Computed values

formula & space group & theory & a-axis length [Å] & b [Å] & length of lattice vector c [Å] & mass density [g/cm^3] & avg. NN distance r$_{NN}$ [Å] & conventional unit cell angle β [degrees] \\
\hline
ordered WSe$_{0.5}$Te$_{1.5}$ & P2/m & r2SCAN+rVV10 & 6.016 & 3.477 & 14.03 & 9.385 & 2.628 & 90.95 \\